Simulation summary

Formula, Case, Functional, Remark, O 1s core-level binding energy shift relative to the O average in the defect-free film [eV]
amorphous In-Ga-Zn-O (In:Ga:Zn = 4:1:1), "O atom (neighbours Ga at 1.93 Å (which has 4 O), Ga at 2.08 Å (4 O), In at 2.13 Å (6 O), In at 2.21 Å (6 O); 2.58 Å from the defect) at interstitial H (charge -1; as H on metal; nearest metals Ga at 1.6 Å, In at 2.8 Å, In at 3.1 Å, In at 3.3 Å and Ga at 3.3 Å)", LAK ΔSCF on r2SCAN geometries, "not checked against measurements; a learned potential made the glass; usually not the lowest form at this charge; without the cell's charged background, about 0.2 eV higher per unit of positive charge", -0.11